Calculated properties

Q: What does r2SCAN+D4 give for O2H4I3Cl (space group No. 6)?
A: The density is 3.16 g/cm³ and the energy above competing phases is 75 meV/atom.

Task: estimate the r2SCAN+rVV10 result for ordered Ba0.5Ca0.5S (space group No. 166).
Answer: theoretical band gap 2.41 eV